PtTe (space group R-3m); r2SCAN; phonon contribution to the resistivity at T = 300 K along the best-conducting axis: 18.37 μΩ cm; maximum-to-minimum directional resistivity ratio: 4.64; Ziman resistivity ρ_e-ph at T = 77 K (r²SCAN): 5.19 μΩ cm; r2SCAN relative temperature coefficient of the electron-phonon resistivity, d(ln ρ)/dT, at 300 K: 0.345 % per K; Drude relaxation time at 300 K (r2SCAN): 9.6 fs; r2SCAN plasma frequency: 4.52 eV
BaRuP (space group P4/nmm); r2SCAN; phonon contribution to the resistivity at T = 300 K along the best-conducting axis: 39.85 μΩ cm
NaPdH2 (space group P4/mmm); r2SCAN; phonon contribution to the resistivity at T = 300 K along the best-conducting axis: 2.80 μΩ cm; maximum-to-minimum directional resistivity ratio: 4.94; Ziman resistivity ρ_e-ph at T = 77 K (r²SCAN): 0.27 μΩ cm; r2SCAN relative temperature coefficient of the electron-phonon resistivity, d(ln ρ)/dT, at 300 K: 0.65 % per K; Drude relaxation time at 300 K (r2SCAN): 36.6 fs; r2SCAN plasma frequency: 5.92 eV
L12 LuAl3; PBEsol; phonon contribution to the resistivity at T = 300 K along the best-conducting axis: 7.40 μΩ cm; maximum-to-minimum directional resistivity ratio: 1.00; electron-phonon resistivity at 77 K in the Ziman approximation: 0.82 μΩ cm; phonon-limited TCR at 300 K: 0.39 % per K; Drude relaxation time at 300 K: 17.8 fs; ħω_p (PBEsol): 6.10 eV